Computed values

1. Hf₀.₅Zr₀.₅O₂ in the tetragonal P42/nmc phase with 6.25% gallium and 6.25% phosphorus substitution on the cation sublattice, stress-free, one quasi-random Hf14Zr14Ga2P2O64 cell: r2SCAN+rVV10 (remark: the tetragonal cell is distorted, and is tetragonal only on average) mean Born effective charge of Ga 3.34 e, mean Born effective charge of Hf 5.23 e, mean Born effective charge of Zr 5.33 e, mean Born effective charge of P 4.10 e, mean Born effective charge of O -2.54 e
2. cubic diamond (C), (V_C + Sn_C) complex, charge -1, spin 1/2, about C2h symmetry, nucleus: C with 4 C at 1.52 to 1.55 Å, 2.41 Å from the atom with the most spin, mean of 4 alike: r2SCAN on HSE06 geometries (remark: in a test radical the isotropic part was over 25% off the all-electron value) isotropic ¹³C hyperfine coupling a 7.83 MHz, axial ¹³C hyperfine coupling b (A∥ = a + 2b) 1.76 MHz
3. adsorbate-free Cu (111) facet, surface Cu atom (bonded to 9 Cu, and to Cl and W of the adsorbate; 0.1 Å above the adsorbate-free surface's top heavy atom; one of 3 alike) beside the adsorbed product of the step WCl5 → WCl4* + Cl*, coverage 1.14 per nm²: r2SCAN ΔSCF on r2SCAN+rVV10 geometries (remark: its lab check passed, but had no case like this; may be in another magnetic state; the product may have lower forms) core-level Cu 2p3/2 binding energy (from the Fermi level, calibrated to one measured line) 932.26 eV, core-level Cu 2p3/2 binding-energy shift (relative to the substrate's own line) -0.55 eV, initial-state part of the Cu 2p3/2 shift (relative to the substrate's own line) -0.26 eV, final-state (screening) part of the Cu 2p3/2 shift (relative to the substrate's own line) -0.29 eV
4. monoclinic ZrO2 [P21/c], Al on Zr's site next to Ta on Zr's site, charge -1, spin 1/2, about C1 symmetry, nucleus: Ta with 7 O at 2.02 to 2.23 Å, part of the defect and with the most spin: HSE06 net spin on the atom (in its Voronoi cell) 0.602 electrons, net s spin on the atom (in its PAW sphere) 0.072 electrons, net p spin on the atom (in its PAW sphere) 0.002 electrons, net d spin on the atom (in its PAW sphere) 0.589 electrons, net f spin on the atom (in its PAW sphere) 0.001 electrons
5. bare (0001)-oriented Ru, band of the skeletal bend at C bonded to O, Ru and W (mixed with the skeletal bend at W bonded to four C and four Ru; the lower in wavenumber of 2 such; one mode per cell) at the reacting site after the step W(CO)5* → W(CO)4* + CO* (earlier: W(CO)6 dissociates at its bond to CO), 1.0 nm² cell: rev-vdW-DF2 (remark: such values missed their lab check in r2SCAN+rVV10; the product may have lower forms) harmonic wavenumber 331 cm-1
6. fluorine incorporated in place of oxygen in an amorphous oxide of In, Ga and Zn in the atomic ratio 2:1:1, at an O site originally bonded to Zn at 1.99 Å, Zn at 2.02 Å, In at 2.15 Å, In at 2.17 Å: HISS (remark: a learned potential made the glass; not checked against measurements; one site in one model) Fermi level, counted upwards from the conduction band minimum, at which the ion takes two electrons and parts into a neutral O vacancy and a distant ion (charge +1) 0.52 eV
7. amorphous indium zinc oxide with an atomic In:Zn ratio of 2:1, In atom (with a share of the trapped electrons; neighbours O at 2.05, 2.08 and 2.14 Å; nearest metal In at 2.78 Å; 5.04 Å from the defect) at interstitial H (charge -1; as a hydroxyl; nearest metals Zn at 2.4 Å, In at 2.5 Å, Zn at 2.8 Å, Zn at 2.8 Å and Zn at 2.9 Å): LAK ΔSCF on r2SCAN geometries (remark: not checked against measurements; a learned potential made the glass; it may ionize in a larger cell; metals trap two of the electrons, and in HSE06 such forms are almost never as stable as charge +1; includes a lasting rearrangement of the glass; without the cell's charged background, about 0.2 eV higher per unit of positive charge) core-level In 3d binding-energy shift (relative to its element's mean in the defect-free film) -0.11 eV
8. the aqueous cleavage of the Si-O bond of SiF3-OHf(OH)3 (a cluster model of a silicate of Hf) by water, 3 further explicit waters, in pure water, associative path: B3LYP-D4/C-PCM (remark: this method missed its lab check; the metal has fewer neighbors than in many solids, so may react far more easily than its film; the metal may hold too few waters; forms with a further bridge, which can be much lower, were left out) Gibbs energy rise at 25 °C (between the two points that set ωB97M-V's barrier) 52.8 kJ/mol